First-principles data

| Crystal | Symmetry | System | Theory | Remark | Result |
|---|---|---|---|---|---|
| β-Si3N4(0001) with NH2 and NH coverages of 6.0 and 6.0 nm⁻² | - | band of the N-H stretch of hydrogen-bonded NH bonded to two Si (one mode per cell) at the reacting site after the step N-H* + SiPh(OMe)3 → N-SiPh(OMe)2* + MeOH, computational cell 1.5 nm² in area | rev-vdW-DF2 | not checked against measurements; the product may have lower forms | IR intensity per cell with the field normal to the surface 69 km/mol |
| (111)-oriented CoSi2 with a bare surface ending in the atomic planes Si, Co, Si | - | Ni atom (bonded to 6 C, and to Si and Co of the surface) of intact adsorbed NiCp2, adsorbed at an areal density of 0.91/nm² | r²SCAN on r²SCAN+rVV10 geometries | partly dissociated, with a bond stretched by over 18% | Q_Bader of Ni (ground state) 0.35 e; final-state Bader charge of Ni, including the core-hole charge 0.48 e; Bader electron gain ΔN of the adsorbate in response to core ionization (overestimates the transferred charge) 0.94 |
| Cu | Fm-3m, cubic | Pd impurity on the (111) surface, 12.4 Å terraces separated by type-A steps on unreconstructed (557), one Pd for every 7.6 Å of step, taking Pd embedded at a topmost-layer Cu site in the terrace center as the reference | GGA-PBEsol | not checked against measurements | relative energy of the solute on a step-edge Cu lattice site 0.08 eV; E_site (solute replacing top-layer Cu at the step foot) -0.05 eV; energy of the adatom site at the step, with the extra Cu atom at its bulk chemical potential 0.49 eV; site energy of the solute adsorbed on the terrace, with a bulk reservoir for the extra copper atom 1.39 eV |
| ferroelectric orthorhombic HfO2 | - | C incorporated on the O sublattice adjacent to La incorporated on the Hf sublattice, charge 0, spin 1/2, on the O site with 4 Hf at a mean 2.18 Å, about C1 symmetry, nucleus: C with 1 O at 1.41 Å, 3 Hf at 2.14 to 2.57 Å and 1 La at 2.58 Å, part of the defect and with the most spin | r²SCAN on HSE06 geometries | the electron may be partly the host's own; in a test radical the isotropic part was over 25% off the all-electron value | carbon-13 contact hyperfine coupling 91.3 MHz; b(¹³C) (where A∥ = a + 2b) 58.5 MHz |
| clean Si(001)-(2×1) surface | - | band of the Si-H stretch of SiH bonded to Ge and two Si (one mode per cell) at the reacting site after the step SiH3Cl(g) → SiH2Cl* + H* (at the two atoms of one dimer (bare Si and bare Ge)), computational cell 2.4 nm² in area | r²SCAN+rVV10 | the product may have lower forms | harmonic frequency 2163 cm^-1; Morse-estimated fundamental ν_01 2082 cm^-1; ω_harm (D in place of H) 1556 cm^-1 |
| O vacancy with 2 added F atoms near the amorphous HfO2/amorphous InGaZnO4 interface | - | 5.7 angstroms inside the HfO2 (amorphous) from interface 1 | HISS | one site in one model; a lower structure may be missing; includes a wider rearrangement of the stack; not checked against measurements | E_bind(2 F) referenced to free atoms, positive for binding, q = +2 for both initial and final states 5.97 eV; −ΔE for the capture of 2 free F atoms, E_F at the VBM of a-InGaZnO4 5.97 eV |
| zinc blende GaN with Li on 2.08% of the cation sites and Hf on 4.17% of the cation sites | - | stress-free, one quasi-random Ga45Hf2LiN48 cell | DFT-LDA | not checked against measurements | lattice parameter a 4.476 Å |
| fluorinated (110)-oriented rutile SnO2 with a surface fluorine concentration of 9.3 atoms nm⁻² | - | reaction Sn* + 4 F* + 2 CH3OH(g) → Sn vacancy + SnF2(OCH3)2(g) + 2 HF(g) at a top Sn atom (originally bonded to 5 O and 1 F), periodic surface cell, 1.29 nm² in area | HSE06-D3(BJ)//r²SCAN+rVV10 | r2SCAN+rVV10 missed its lab check on which materials etch; sensitive to the slab's thickness | overall reaction energy per removed atom 6.17 eV |
| monoclinic Ga2O3 | - | P incorporated on the O sublattice, oxygen site having 4 gallium neighbours, mean distance 2.01 Å, excess of spin-up over spin-down worth 1 μB at charge +4 and 0 μB at charge +3 | r2SCAN meta-GGA | it has rearranged away from the named sites; one charge is never the lowest (negative U); the same atoms are lower as another defect; an unsure charge correction; one vibration describes it poorly; from an extrapolated curve; such barriers missed their lab check, and real ones can be far lower | height of the crossing point above the initial-state minimum in the configuration coordinate diagram, electron capture at q = +4 0.13 eV |
| a-InGaZnO (In:Ga:Zn = 2:1:3) | - | In atom (with a share of the trapped electrons; neighbours O at 2.08, 2.19, 2.25 and 2.64 Å; nearest metal Ga at 2.58 Å; 3.75 Å from the defect) at interstitial H (charge -1; as a hydroxyl; nearest metals Zn at 2.4 Å, Ga at 2.5 Å, Ga at 2.5 Å, Ga at 2.6 Å and Zn at 3.3 Å) | r2SCAN meta-GGA | a learned potential made the glass; metals trap two of the electrons, and in HSE06 such forms are almost never as stable as charge +1; includes a lasting rearrangement of the glass | sphere-projected s population difference for the same atom (defective minus defect-free) 0.15 |
| bare bixbyite In2O3(111) | - | surface In atom (bonded to 5 O, and to F of the adsorbate; 0.9 Å below the adsorbate-free surface's top heavy atom; one of 2 alike) beside reacted SiF4 (split into F3Si (on O) and F (on In)), coverage 0.56 per nm² | r²SCAN ΔSCF on r²SCAN+rVV10 geometries | its lab check passed, but had no case like this; other products may be lower | In 3d5/2 binding energy shift relative to the substrate peak 0.30 eV; initial-state term of ΔE_B(In 3d5/2) relative to the substrate line 0.07 eV; final-state (screening) contribution to the In 3d5/2 binding energy shift from the substrate line 0.23 eV |
| OH-terminated amorphous SiO2 (4.1 OH nm⁻²) | - | C atom (in a molecule with no bond to the surface; bonded to 3 H and Si; one of 3 alike) of intact adsorbed SiMe3(NEt2), adsorbed at an areal density of 0.69/nm² | r²SCAN ΔSCF on r²SCAN+rVV10 geometries | not checked against measurements; one small patch, and a learned potential made the glass; the surface is metastable, as it has a lower form; at best metastable, as a reacted form is lower | core-level C 1s binding-energy shift (relative to C bonded to 3 H and Si in gaseous SiMe3(NEt2)) -0.01 eV; initial-state part of the C 1s shift (relative to C bonded to 3 H and Si in gaseous SiMe3(NEt2)) 0.66 eV |
| La-for-Ir substitution in amorphous Ir45Ta55 | - | averaged over sites | RPBE on r²SCAN geometries | not checked against measurements; a learned potential made the glass; only 2 sites gave a value | substitution energy relative to bulk La and bulk Ir 3.72 eV |
| HfSiO4 | I41/amd, tetragonal | Ta incorporated on the Si sublattice, under the most favourable growth conditions for the dopant, Δμ_Ta = -0.46 eV and Δμ_Si = -1.02 eV relative to the elemental phases | r²SCAN with HSE06 band edges | not converged with the cell's size; not checked against measurements | formation energy at the VBM for charge state +1 -2.10 eV; formation energy at the VBM for charge state 0 3.10 eV; formation energy at the VBM for charge state -1 9.40 eV; formation energy at the VBM for charge state -2 15.63 eV; formation energy at the VBM for charge state -3 21.95 eV; defect formation energy with E_F halfway between the VBM and CBM 1.53 eV |
| OH-terminated amorphous Ta2O5 (4.7 OH nm⁻²) | - | surface O atom (bonded to 2 Ta, and to Ta of the adsorbate; 1.9 Å below the adsorbate-free surface's top heavy atom) beside the adsorbed product of the step O-H* + O-Ta(NMe2)4* → (O)2Ta(NMe2)3* + HNMe2 (earlier: Ta(NMe2)5 binds at O-H and loses NMe2 as HNMe2), adsorbed at an areal density of 0.79/nm² | r²SCAN ΔSCF on r²SCAN+rVV10 geometries | its lab check passed, but had no case like this; one small patch, and a learned potential made the glass; the surface is metastable, as it has a lower form; the product may have lower forms | BE(O 1s) relative to E_vac of the surface prior to adsorption (single-line experimental calibration) 535.69 eV; O 1s binding energy shift relative to the substrate peak 0.45 eV; initial-state term of ΔE_B(O 1s) relative to the substrate line 0.36 eV; final-state (screening) contribution to the O 1s binding energy shift from the substrate line 0.09 eV |
| amorphous InZnO_x (In/Zn = 5/1) | - | 12 O atoms (those within 4 Å of the defect) at interstitial H (charge -1; as H on metal; nearest metals In at 1.9 Å, In at 1.9 Å, In at 3.1 Å, In at 3.3 Å and Zn at 3.4 Å) | r2SCAN meta-GGA | not checked against measurements; a learned potential made the glass; usually not the lowest form at this charge; without the cell's charged background, about 0.2 eV higher per unit of positive charge | average O 1s XPS binding-energy shift (initial-state approximation, referenced to the same atoms without the defect) -0.18 eV |
| C_O-H complex near the amorphous Al2O3/bixbyite In2O3(001) interface | - | 2.5 Å deep in bixbyite-phase In2O3, relative to interface 1 | HSE06 hybrid DFT | one site in one model; shallow levels aren't counted; the passivant doesn't stay bonded at the defect; includes a wider rearrangement of the stack; its depth differs with its charge | energetically favoured defect charge with the Fermi level at the VB edge of bixbyite-type In2O3 7 e; net charge of the most stable defect state when E_F coincides with E_C of bixbyite In2O3 3 e |
| polar o-Hf0.5Zr0.5O2 co-doped on the cation sublattice with Zn (3.12%) and W (3.12%) | - | fully relaxed, one Hf15Zr15ZnWO64 SQS, uniform switching through the tetragonal P4_2/nmc structure | r²SCAN+rVV10 | the tetragonal structure is no minimum here, so the path may pass by others | V_TS per cation 33.52 Å3; calculated band gap (at the transition state) 3.1 eV |
| amorphous GaZnO_x (Ga/Zn = 1/5) | - | O atom (bonded to 4 Zn; 2.97 Å from the defect) (the lower in shift of 2 such) at an O vacancy with one H 2.3 Å away (charge -1; as H on metal; the missing O was bonded to 1 Ga and 3 Zn; the metals nearest to the vacant site are Zn at 1.3 Å, Ga at 1.5 Å, Zn at 2.0 Å, Zn at 2.4 Å and Zn at 3.5 Å) | r2SCAN meta-GGA | not checked against measurements; a learned potential made the glass; metals trap two of the electrons, and in HSE06 such forms are almost never as stable as charge +1; without the cell's charged background, about 0.2 eV higher per unit of positive charge; with the core hole its sign may differ | initial-state O 1s core-level shift (CLS) from the mean O binding energy in the defect-free film 0.22 eV; initial-state ΔBE(O 1s) vs. the same atom without the defect 0.11 eV |
| GaSb (110) surface, otherwise clean | - | reaction Ga(CH3)2* → GaCH3* + CH3(g) (desorption of a radical) at a surface Sb atom, slab model with a 1.58 nm² lateral cell | RPBE//r²SCAN+rVV10 | not checked against measurements; includes a rearrangement of the surface | desorption energy, ΔE_des 1.87 eV |
| sinoite (Si2N2O) | - | Ni incorporated on the Si sublattice, charge +1, spin 5/2, about C1 symmetry, nucleus: O with 1 Si at 1.61 Å and 1 Ni at 1.75 Å, 1.75 Å from the atom with the most spin | HSE06 hybrid DFT | - | principal component of A(¹⁷O) with the smallest absolute value -10.3 MHz; ¹⁷O principal hyperfine coupling constant (middle by magnitude) -12.7 MHz; ¹⁷O A-tensor eigenvalue of largest magnitude -20.2 MHz; core-polarisation term of the isotropic ¹⁷O HFCC 7.42 MHz |
| ordered Sc0.125Al0.875N | Cm, monoclinic | Pt in an interstitial position, ordered phase of the alloy | r2SCAN meta-GGA | the spin is unsure; a lower state may be missing; this charge state isn't settled | Pt local moment for q = +1 (PAW sphere) 0.39 Bohr magnetons |
| a-InGaZnO (In:Ga:Zn = 3:1:2) | - | H atom (neighbours Zn at 1.67 Å (which has 3 O), In at 1.96 Å (5 O); nearest O at 2.42 and 2.65 Å) at an O vacancy holding one H (charge -1; as H on metal; the missing O was bonded to 1 In and 2 Zn; nearest metals Zn at 1.8 Å, In at 1.9 Å, Zn at 1.9 Å, In at 3.1 Å and Ga at 3.5 Å) | r2SCAN meta-GGA | such values missed their lab check, which had only other elements; a learned potential made the glass; it may ionize in a larger cell; metals trap two of the electrons, and in HSE06 such forms are almost never as stable as charge +1; the sign means little, as η is near 1 | ²H quadrupole coupling constant C_Q 0.039 MHz; asymmetry η_Q of the quadrupole coupling tensor 0.90 |
| W2N | I41/amd | free-standing 0.48 nm diameter [001] nanowire, 12 atoms per repeat, as W8N4 | r2SCAN meta-GGA | this method missed its lab check on elements' work functions; magnetic here, unlike the bulk, perhaps spuriously; counted from a Fermi level inside its gap | work function Φ 3.80 eV |